Calculated properties

With r²SCAN+rVV10, we obtain for a freestanding nanosheet of polar Pmn2_1-phase HfO<sub>2</sub> with (011) faces and 5 cation layers (indexed on a 3.4 × 5.1 × 3.8 Å cell, with 4 H2O taken up on each face per 43 Å² cell, faces named by its polarization as cut) (remark: not checked against measurements) an E<sub>rel</sub> of the parent crystal (reference: bulk monoclinic P21/c) of 109.9 meV per cation. Calculations on a free-standing ZrO<sub>2</sub> slab (parent phase: tetragonal P42/nmc, orientation: (112), cation layers: 8) (1 O replaced with 1 NH per face per 37 Å² surface unit cell, indices based on a 3.6 × 3.6 × 5.2 Å unit cell) with LDA on r²SCAN+rVV10 geometries (remark: not checked against measurements) yield an E<sub>rel</sub> of the parent crystal (reference: bulk monoclinic P21/c) of 54.7 meV per cation.